According to transition-state theory on r2SCAN+rVV10 (no better than guessing on published processes), the initial uptake of tetrakis(dimethylamido)hafnium with no inhibitor on bare W(110) versus aminated monoclinic HfO2(001), with 3.8 bridging NH2 and 3.8 bridging OH per nm² (p_precursor = 10 Pa) (remark: this method missed its lab check on sticking probabilities; first steps on ideal surfaces, not a film's selectivity; the slab has a lower form; this approach missed its lab check on selectivity; uptake on W(110) may be too high) has a log10 of the uptake rate on W(110) over that on nitrided HfO2 (150 °C) of 0.0, a log10 of the uptake rate on W(110) over that on nitrided HfO2 (250 °C) of 0.0 and a log10 of the uptake rate on W(110) over that on nitrided HfO2 (350 °C) of 0.3.